Simulation summary

Within hybrid DFT (HSE06), a substitutional La impurity at the Hf site neighboring a substitutional W impurity at the Hf site (LaHf–WHf) in m-hafnium oxide (in its lowest form at each charge) (remark: the supercell may bias an open shell's anisotropy; it may have changed its form; not checked against measurements) is found to have a thermodynamic transition level ε(+1/0) relative to the valence band maximum under -2% biaxial strain in the (001) plane of 3.232 eV.
Within hybrid DFT (HSE06), a substitutional Al impurity at the Zr site neighboring a substitutional Y impurity at the Hf site (AlZr–YHf) in ordered Hf0.5Zr0.5O2 (space group Pc) (an ordered alloy, in its lowest form at each charge) (remark: its two charges lie on unlike sites or axes; it may have changed its form; not checked against measurements) is found to have a thermodynamic transition level ε(0/-2) relative to the valence band maximum under -2% biaxial strain in the (001) plane of 1.446 eV and an ε(0/-2) − E_VBM under [100] uniaxial stress at -1% strain of 1.490 eV.